Computed values

TiPtSO₃ (Cm) | DFT-HSE06 (remark: doubtful: it includes the strain energy of another functional's geometry) | ΔE_mix vs. I41md TiPtO₄ and I41md TiPtS₄ 157.0 meV atom⁻¹